DFT results

Task: estimate the RPBE on rescaled r2SCAN geometries result for interstitial N paired with F substituting for Cu in Cu (copper) (space group Fm-3m) (108-site supercell, 3.21 Å apart, sharing no host neighbours, N beside 6 Cu) (remark: not checked against measurements).
Answer: E_b (positive if bound) 0.247 eV

Q: What does rev-vdW-DF2 on r2SCAN+rVV10 geometries give for one Ir atom on free-standing graphene with a six-atom hole (one ring) whose 6 rim atoms are replaced by N (remark: the same calculation in r2SCAN+rVV10 missed its lab check)?
A: The binding energy at the most stable site, relative to the free atom (positive = bound) is 5.49 eV and the energy relative to an adatom on the pristine sheet at its deepest site is -3.98 eV.

Task: estimate the r2SCAN+rVV10 result for single Ta atom on free-standing ML h-BN with an N-rich 5-7 tilt grain boundary (N-N bonds, misorientation 21.8°) (remark: this method missed its lab check).
Answer: binding energy at the most stable site, relative to the free atom (positive = bound) 4.90 eV, transition-state energy relative to the isolated atom, for passage through the sheet -0.08 eV, most favourable site energy per Ta atom relative to bulk Ta 3.41 eV, formation energy of the pass-through transition state, referenced to bulk Ta 8.23 eV, energy relative to an adatom on the pristine sheet at its deepest site -4.10 eV and energy difference between the penetration transition state and an adatom on the pristine sheet, positive if the transition state is higher 0.73 eV

Q: What does HSE06+rVV10 on r2SCAN+rVV10 geometries give for single palladium atom on free-standing monolayer 1H-MoS2 with O in place of both S atoms of one column (remark: the same calculation in r2SCAN+rVV10 missed its lab check; a site away from the opening is lower)?
A: The binding energy at the most stable site, relative to the free atom (positive = bound) is 1.90 eV and the energy relative to an adatom on the pristine sheet at its deepest site is 0.25 eV.

Q: What does rev-vdW-DF2 on r2SCAN+rVV10 geometries give for an Al atom adsorbed on divacancy-defective free-standing graphene (remark: the same calculation in r2SCAN+rVV10 missed its lab check)?
A: The binding energy at the most stable site, relative to the free atom (positive = bound) is 4.90 eV, the transition-state energy relative to the isolated atom, for passage through the sheet is -1.83 eV, the energy relative to an adatom on the pristine sheet at its deepest site is -3.76 eV and the energy difference between the penetration transition state and an adatom on the pristine sheet, positive if the transition state is higher is -0.68 eV.

Task: estimate the r2SCAN+rVV10 result for an Mn atom adsorbed on free-standing defective graphene with a tetravacancy, one C and its first-neighbour shell being absent (remark: this method missed its lab check).
Answer: binding energy at the most stable site, relative to the free atom (positive = bound) 3.57 eV, most favourable site energy per Mn atom relative to bulk Mn -0.12 eV and energy relative to an adatom on the pristine sheet at its deepest site -3.16 eV

Task: estimate the RPBE on r2SCAN+rVV10 geometries result for one silver atom on an unsupported, defect-free monolayer of 1H-WS2 (remark: the same calculation in r2SCAN+rVV10 missed its lab check).
Answer: binding energy at the most stable site, relative to the free atom (positive = bound) 0.03 eV and transition-state energy relative to the isolated atom, for passage through the sheet 8.05 eV

Q: What does RPBE on r2SCAN+rVV10 geometries give for one Ru atom on free-standing graphene with a Stone-Wales defect (remark: the same calculation in r2SCAN+rVV10 missed its lab check)?
A: The binding energy at the most stable site, relative to the free atom (positive = bound) is 1.87 eV, the transition-state energy relative to the isolated atom, for passage through the sheet is 1.07 eV, the energy relative to an adatom on the pristine sheet at its deepest site is -0.95 eV and the energy difference between the penetration transition state and an adatom on the pristine sheet, positive if the transition state is higher is 1.98 eV.

Q: What does r2SCAN+rVV10 give for an W atom adsorbed on divacancy-defective free-standing graphene (remark: this method missed its lab check)?
A: The binding energy at the most stable site, relative to the free atom (positive = bound) is 8.51 eV, the transition-state energy relative to the isolated atom, for passage through the sheet is -7.01 eV, the most favourable site energy per W atom relative to bulk W is -0.15 eV, the formation energy of the pass-through transition state, referenced to bulk W is 1.35 eV, the energy relative to an adatom on the pristine sheet at its deepest site is -7.92 eV and the energy difference between the penetration transition state and an adatom on the pristine sheet, positive if the transition state is higher is -6.41 eV.

Q: What does HSE06+rVV10 on r2SCAN+rVV10 geometries give for one In atom on free-standing monolayer 1H-MoSe2 with a vacancy of one Mo and three of its Se neighbours (cut from the upper face) (remark: the same calculation in r2SCAN+rVV10 missed its lab check)?
A: The binding energy at the most stable site, relative to the free atom (positive = bound) is 3.03 eV, the transition-state energy relative to the isolated atom, for passage through the sheet is -2.49 eV, the energy relative to an adatom on the pristine sheet at its deepest site is -1.71 eV and the energy difference between the penetration transition state and an adatom on the pristine sheet, positive if the transition state is higher is -1.17 eV.

Task: estimate the RPBE on r2SCAN+rVV10 geometries result for Na adatom on a free-standing 1H-WSe2 monolayer with a nearest-neighbour Se divacancy in the top layer (remark: the same calculation in r2SCAN+rVV10 missed its lab check).
Answer: binding energy at the most stable site, relative to the free atom (positive = bound) 1.54 eV, transition-state energy relative to the isolated atom, for passage through the sheet 4.49 eV, energy relative to an adatom on the pristine sheet at its deepest site -1.37 eV and energy difference between the penetration transition state and an adatom on the pristine sheet, positive if the transition state is higher 4.66 eV

Task: estimate the r2SCAN+rVV10 result for one rhodium atom on free-standing graphene with a single carbon vacancy whose 3 rim atoms are replaced by nitrogen (remark: this method missed its lab check).
Answer: binding energy at the most stable site, relative to the free atom (positive = bound) 4.19 eV, transition-state energy relative to the isolated atom, for passage through the sheet -1.66 eV, most favourable site energy per Rh atom relative to bulk Rh 1.60 eV, formation energy of the pass-through transition state, referenced to bulk Rh 4.13 eV, energy relative to an adatom on the pristine sheet at its deepest site -2.79 eV and energy difference between the penetration transition state and an adatom on the pristine sheet, positive if the transition state is higher -0.27 eV

Q: What does rev-vdW-DF2 on r2SCAN+rVV10 geometries give for lone potassium atom on a free-standing one-layer 1H-MoTe2 membrane with one vacant Te column (two Te atoms missing) (remark: the same calculation in r2SCAN+rVV10 missed its lab check)?
A: The binding energy at the most stable site, relative to the free atom (positive = bound) is 2.12 eV and the energy relative to an adatom on the pristine sheet at its deepest site is -0.92 eV.

Q: What does r2SCAN+rVV10 give for single Ru atom on unsupported 1H-phase MoSe2 monolayer with a Mo vacancy and three of the Se atoms bonded to it also missing, cut from the upper face (remark: this method missed its lab check)?
A: The binding energy at the most stable site, relative to the free atom (positive = bound) is 6.90 eV, the transition-state energy relative to the isolated atom, for passage through the sheet is -5.86 eV, the most favourable site energy per Ru atom relative to bulk Ru is -0.23 eV, the formation energy of the pass-through transition state, referenced to bulk Ru is 0.81 eV, the energy relative to an adatom on the pristine sheet at its deepest site is -4.43 eV and the energy difference between the penetration transition state and an adatom on the pristine sheet, positive if the transition state is higher is -3.40 eV.

Task: estimate the rev-vdW-DF2 on r2SCAN+rVV10 geometries result for one tantalum atom on an unsupported, defect-free monolayer of 1H-MoTe2 (remark: the same calculation in r2SCAN+rVV10 missed its lab check).
Answer: binding energy at the most stable site, relative to the free atom (positive = bound) 6.23 eV

Task: estimate the HSE06+rVV10 on r2SCAN+rVV10 geometries result for single Fe atom on unsupported 1H-phase WS2 monolayer with a W vacancy and three of the S atoms bonded to it also missing, cut from the upper face (remark: the same calculation in r2SCAN+rVV10 missed its lab check).
Answer: binding energy at the most stable site, relative to the free atom (positive = bound) 4.53 eV and energy relative to an adatom on the pristine sheet at its deepest site -3.91 eV